DFT results

Task: estimate the HLE17 result for Al$_2$B$_2$P$_3$Sb (R3m).
Answer: mean electron mass 0.24 m_e

Task: estimate the DFT-r2SCAN result for ordered CaAl$_{0.5}$Ga$_{0.5}$AsO (Cm).
Answer: mean electron mass 0.30 m_e

Task: estimate the LAK result for TlHgInBr$_5$Cl (P1) (remark: doubtful).
Answer: mean electron mass 0.90 m_e

Q: What does DFT (LDA) give for ordered W$_{0.25}$Mo$_{0.75}$SeTe (Cm) (remark: doubtful)?
A: The mean electron mass is 0.54 m_e.

Task: estimate the DFT (LDA) result for NbCoTe2 (P3m1).
Answer: mean electron mass 0.74 m_e

Task: estimate the DFT-HSE06 result for Rb$_2$GeClI$_3$ (Immm).
Answer: mean electron mass 0.15 m_e

Q: What does DFT-r2SCAN give for YAgSnTe3 (P21/m) (remark: doubtful)?
A: The mean electron mass is 0.33 m_e.

Q: What does DFT-PBEsol give for ordered ZnSi$_{0.75}$Ge$_{0.25}$O$_3$ (Cm)?
A: The mean electron mass is 0.41 m_e.

Task: estimate the rVV10 result for an isolated sheet of Sb$_3$AsSe$_6$ (P2$_1$/m) (1 layer thick).
Answer: mean electron mass 0.30 m_e

Task: estimate the DFT-PBEsol result for ordered CaBiO$_2$I$_{0.25}$Br$_{0.75}$ (Cm).
Answer: mean electron mass 0.63 m_e

Q: What does HISS give for CsKCd2Sb2 (P-3m1)?
A: The mean electron mass is 0.07 m_e.

Q: What does r2SCAN+rVV10 give for RuAg2O2F4 (C2/m)?
A: The mean electron mass is 2.87 m_e.